Computed values

| Formula | Symmetry | Case | Method | Remark | Result |
|---|---|---|---|---|---|
| intermediate in the gas-phase exchange of ligands between MoH(O)2Br and BH3 to give MoH2(O)2 and BH2Br | - | spin singlet, original and newly formed bonds coexisting | r2SCAN-D4//ωB97X-D3(BJ) | not checked against measurements | enthalpy at 298 K relative to the separated reactants -85.7 kJ/mol |
| gas-phase dissociation MoCl5(OSiMe3) → MoCl4(OSiMe3) + Cl | - | - | PBE0-D3(BJ)//ωB97X-D3(BJ) | not checked against measurements | bond dissociation energy at 0 K 1.33 eV |
| H2O* + F* → HF* + OH* on Rh(100) | - | - | optB88-vdW//rev-vdW-DF2 | the same calculation in rev-vdW-DF2 missed its lab check; a lower minimum lies just before the saddle; no saddle was found on the path; the top lies below the separated reactants or products | energy of the proposed path's top above the separately adsorbed reactants 0.16 eV |
| Al7BN8 | Cm, no. 8 | iron replacing boron, alloy with an ordered atomic arrangement | DD-RSH-CAM | the carriers may be the host's own; a charge may not be stable; this method missed its lab check | lowest stable charge -3 e |
| amorphous In-Zn oxide (In:Zn = 5:1) | - | O atom (bonded to 1 In and 3 Zn; 3.27 Å from the defect) at an O vacancy (charge 0; the missing O was bonded to 3 In and 1 Zn; nearest metals In at 2.0 Å, In at 2.2 Å, In at 2.5 Å, Zn at 3.3 Å and In at 3.5 Å) | DFT-r2SCAN | such values missed their lab check; a learned potential made the glass; it may ionize in a larger cell | quadrupole coupling C_Q of ¹⁷O 2.75 MHz; field-gradient asymmetry η 0.82 |
| a-GaZnO (Ga:Zn = 1:1) | - | Zn atom (bonded to 4 O; 3.66 Å from the defect) at an O vacancy (charge +2; the missing O was bonded to 2 Ga and 2 Zn; nearest metals Ga at 1.8 Å, Ga at 2.0 Å, Zn at 2.1 Å, Zn at 2.6 Å and Zn at 3.4 Å) | LAK on r2SCAN geometries | such values missed their lab check; a learned potential made the glass | quadrupole coupling C_Q of ⁶⁷Zn 40.8 MHz |
| gaseous PClBr2 | - | name: dibromochlorophosphine | G0W0@ωB97X-D3(BJ)//ωB97X-D3(BJ) | - | binding energy of occupied level 1 (counted from the highest, with levels of like energy grouped) 10.1 eV; binding energy of occupied level 2 (counted from the highest, with levels of like energy grouped) 10.8 eV; binding energy of occupied level 3 (counted from the highest, with levels of like energy grouped) 11.1 eV; binding energy of occupied level 4 (counted from the highest, with levels of like energy grouped) 11.4 eV; binding energy of occupied level 5 (counted from the highest, with levels of like energy grouped) 12.2 eV; binding energy of occupied level 6 (counted from the highest, with levels of like energy grouped) 12.5 eV |
| clean Mo(110) surface | - | band of the antisymmetric W-F stretch of F bonded to Mo and W (2 modes per cell) at the reacting site before the step WF5* → WF4* + F* (earlier: WF6 dissociates at its bond to F), cell area 1.1 nm² | r2SCAN+rVV10 | - | mean length of the stretching bonds 1.976 Å; Cartesian force constant between the bond's two atoms (along the bond) 12.9 eV/Å² |